First-principles data

According to PBE+D3(BJ), a sheet of BiSbTe3 in R3m (2 ML) (remark: doubtful) has an ionization potential of 4.83 eV.
At the GGA-PBEsol level, the (11-20) surface of LaLuO3 in P3m1 (3.8 Å film) shows an ionization potential of 4.65 eV.
At the PBE+D3(BJ) level, a sheet of 1T-HfS2 in P-3m1 (3 ML) shows an ionization potential of 6.32 eV.
According to PBEsol+D3, the (100) surface of Cd2ZnS2Se in I-4m2 (6.1 Å film) has an ionization potential of 5.65 eV.